Compound; Symmetry; Case; Theory; Remark; Result
wurtzite GaN with Mg on 4.17% of the cation sites and Zr on 4.17% of the cation sites; -; stress-free, one quasi-random Ga44Mg2Zr2N48 cell; r2SCAN; the same calculation in r2SCAN+rVV10 missed its lab check; "electronic dielectric constant in the basal plane 5.46; ε∞ (E ∥ c) 5.64"
gas-phase dissociative ionization e⁻ + Fe(C4H6)(CO)3 → Fe(CO)3⁺ + 1,3-C4H6 + 2 e⁻; -; ligand: butadiene; B2GP-PLYP-D3(BJ)//ωB97X-D3(BJ); not checked against measurements; reaction threshold energy from thermochemistry at 0 K 10.89 eV
amorphous InGaZnO4; -; "O atom (bonded to 1 In, 1 Ga and 1 Zn; 2.69 Å from the defect) at interstitial H (charge -1; as a hydroxyl; nearest metals Zn at 2.4 Å, Zn at 2.5 Å, Ga at 2.5 Å, Ga at 2.5 Å and In at 2.8 Å)"; LAK on r2SCAN geometries; "such values missed their lab check; a learned potential made the glass; metals trap two of the electrons, and in HSE06 such forms are almost never as stable as charge +1"; nuclear quadrupole coupling constant C_Q of ¹⁷O 5.10 MHz
rutile modification of TiO2; -; (001) film strained 50% of the way to the lattice of SnO2, space group I-4, the ideal rutile cell's axes a ≤ b; PBEsol; "the same calculation in r2SCAN+rVV10 missed its lab check; r2SCAN+rVV10 missed a lab check of how strain shifts anatase's soft mode; undoped rutile TiO2 comes out much too soft"; "ω_soft (E ∥ a) 108 cm⁻¹; frequency of the b-polarised soft phonon 108 cm⁻¹; polar soft-mode frequency ωSM along c 109 cm⁻¹; Δε_soft/ε_ion along a 0.43; soft-mode dielectric strength normalised to the sum over all polar phonons (E ∥ b) 0.43; soft-mode fraction of the ionic dielectric tensor component ε_ion,cc 0.33"
β-silicon nitride; P6_3/m; carbon incorporated on the silicon sublattice (C_Si), charge -3, spin 1/2, about C1 symmetry, nucleus: N with 3 Si at 1.66 to 1.89 Å, 2.51 Å from the atom with the most spin; r2SCAN on HSE06 geometries; this charge is never the stable one; "quadrupolar coupling constant CQ for nitrogen-14 -2.00 MHz; ∫(ρ↑ − ρ↓) dV over the atom's Voronoi cell 0.035 electrons"
hydroxylated monoclinic HfO2(-111), with 2.3 terminal OH and 2.3 bridging OH per nm²; -; "surface O atom (bonded to 3 Hf, and to Hf of the adsorbate; 1.3 Å below the adsorbate-free surface's top heavy atom) beside the adsorbed product of the step O-H* + Hf(OMe)4 → O-Hf(OMe)3* + MeOH, coverage 0.76 per nm²"; r2SCAN ΔSCF on r2SCAN+rVV10 geometries; "its lab check passed, but had no case like this; the product may have lower forms"; "EB(O 1s) (adsorbate-free surface E_vac = 0, calibrated to one experimental line) 535.30 eV; ΔBE(O 1s) vs. the substrate peak 0.10 eV; initial-state contribution to the substrate-referenced oxygen 1s binding-energy shift -0.04 eV; O 1s final-state shift vs. the substrate line 0.14 eV"
methylated amorphous SiO2 (a model of SiOCH), with 2.8 Si-CH3 and 1.4 OH per nm²; -; reaction O-H* + GeCl4 → O-GeCl3* + HCl, 1.45 nm² cell, gas at 10 Pa; transition-state theory on ωB97M-V//r2SCAN+rVV10; "r2SCAN+rVV10 missed its lab check on sticking probabilities; one patch of a glass that a learned potential made; the slab may have a lower form"; "Arrhenius activation energy Ea with the adsorbed state as initial state, T = 250 °C 1.11 eV; log10 of the rate constant from the adsorbed state in s⁻¹ at 250 °C 0.7; log10 of the reverse rate constant in s⁻¹ at 250 °C 1.7; base-10 logarithm of the reactive sticking coefficient, 250 °C -11.2"
the gas-phase dissociative ionization e⁻ + IrF2(OH) → IrF(OH) + F⁺ + 2 e⁻; -; -; r2SCAN-D4//ωB97X-D3(BJ); not checked against measurements; reaction threshold energy from thermochemistry at 0 K 21.21 eV
F-terminated wurtzite ZnO(10-10) with 11.9 F/nm²; -; reaction Zn* + 2 F* + TMEDA(g) → Zn vacancy + ZnF2(TMEDA)(g) (TMEDA = tetramethylethylenediamine) at a top Zn atom (originally bonded to 4 F and 1 O), 1.34 nm² cell; ωB97M-V//r2SCAN+rVV10; "not checked against measurements; the surface is metastable, as it has a lower form"; overall reaction energy per atom removed 0.80 eV
gaseous FeCp; -; name: (cyclopentadienyl)iron; ωB97M-V//ωB97X-D3(BJ); "not checked against measurements; a ground state's spin is unsure"; "vertical electron affinity 0.75 eV; adiabatic electron affinity 0.87 eV"
the gas-phase dissociative electron attachment e⁻ + ZnCl2(NH3) → ZnCl(NH3) + Cl⁻; -; -; r2SCAN-D4//ωB97X-D3(BJ); not checked against measurements; reaction threshold energy from thermochemistry at 0 K 1.04 eV
H2F3⁻-induced Si–Si cleavage of Si(SiH3)F2-SiH3 in water (cluster model for Si); -; 3 further explicit waters, etchant at 1 mol/L, associative path; LC-ωPBE-D3(BJ)/SMD//B3LYP-D4; "this method missed its lab check; no saddle was found, so a constrained structure stands in for it"; "ΔG at 25 °C from the separated reactants to the first transition state (Si–F bond formation with hydrogen transfer) 33.5 kJ mol⁻¹; Gibbs free energy of TS2 (Si–Si bond cleavage) relative to the separated reactants at 25 °C 86.4 kJ mol⁻¹"
aqueous cleavage of the Si-N bond of Si(NH2)2(OH)-NHSiH3 (a cluster model of silicon nitride) by water (helped by NH4⁺); -; 3 further explicit waters, etchant at 1 mol/L, associative path; ωB97M-V/SMD//B3LYP-D4; this method missed its lab check; "Gibbs free energy of the reactant complex relative to the separated reactants at 25 °C 24.4 kJ mol⁻¹; ΔG at 25 °C from the separated reactants to the first transition state (Si–O bond formation with hydrogen transfer) 43.6 kJ mol⁻¹; G_rel of the 1st intermediate (adduct, T = 25 °C, referenced to separated reactants) -3.4 kJ mol⁻¹; relative free energy of the second transition structure (H transfer) at 25 °C, with the sum of the isolated reactants set to zero 19.4 kJ mol⁻¹; ΔG of the second intermediate vs. separated reactants (adduct, 25 °C) -0.3 kJ mol⁻¹; ΔG(separated reactants → adduct IM3) at 25 °C 8.7 kJ mol⁻¹"
amorphous mixed oxide of indium, gallium and zinc in the atomic proportions 3:1:2; -; "In atom (bonded to 6 O; 3.99 Å from the defect) at an O vacancy holding one H (charge -1; as H on metal; the missing O was bonded to 3 In and 1 Zn; nearest metals Zn at 1.7 Å, In at 2.1 Å, In at 2.4 Å, In at 2.5 Å and In at 3.5 Å)"; HSE06 on r2SCAN geometries; "such values missed their lab check, which had only other elements; a learned potential made the glass; it may ionize in a larger cell; metals trap two of the electrons, and in HSE06 such forms are almost never as stable as charge +1"; C_Q (e²qQ/h) of ¹¹⁵In 62 MHz
m-phase Hf0.5Zr0.5O2 with P21/c symmetry; -; clamped to the polar phase's (001) plane at -3% biaxial strain, in its own lowest orientation, one quasi-random Hf16Zr16O64 cell; r2SCAN+rVV10; not checked against measurements; energy referenced to the polar Pca21 film -32.4 meV per formula unit
diamond cubic Si; Fd-3m; B on Si's site next to Ga on Si's site, in its lowest form at each charge; HSEsol; the pair may not be bound; "defect relaxation volume in charge state -2 at EF = E_VBM -14.6 Å^3; charge-state -2 relaxation volume, Fermi level pinned to the conduction band edge -9.2 Å^3; rate of change of the formation energy with equibiaxial tensile strain in (001), charge -2, Fermi level at the top of the valence band 113 meV/%; minimum ∂E_form/∂ε over orientations, uniaxial tension along [110] with lateral relaxation, charge state -2, Fermi level at Ev 50 meV/%; formation energy change per unit tensile strain under [110] uniaxial stress, highest value over orientations, q = -2, EF at the valence band maximum 55 meV/%"